## reduced-density amorphous InGaZnO4 (ρ = 5.53 g cm⁻³), O atom (bonded to 2 In and 2 Ga; 2.74 Å from the defect) at interstitial H (charge +1; as a hydroxyl; nearest metals In at 2.6 Å, In at 2.6 Å, Zn at 2.8 Å, Ga at 3.0 Å and Ga at 3.0 Å)
r2SCAN results
remark: not checked against measurements; a learned potential made the glass; without the cell's charged background, about 0.2 eV higher per unit of positive charge; with the core hole its sign may differ
initial-state contribution to the O 1s binding energy shift from the average over O atoms in the defect-free film: 0.03 eV
initial-state chemical shift of the O 1s XPS binding energy from the same atom's defect-free value: 0.06 eV